{"formula": "Mg₃Ni₂IrIn₃", "sg": "P6̄2m", "xc": "DFT-r2SCAN", "nearest-neighbour Mg–Ir distance [Å]": 2.63, "nearest-neighbour Mg–Ni distance [Å]": 2.73, "nearest-neighbour Ni–In distance [Å]": 2.82}
{"formula": "Y₄MnIn", "sg": "C2/m", "xc": "DFT-r2SCAN", "closest Mn–Mn contact distance [Å]": 2.44, "nearest-neighbour Y–Mn distance [Å]": 2.88, "nearest-neighbour Y–In distance [Å]": 3.20}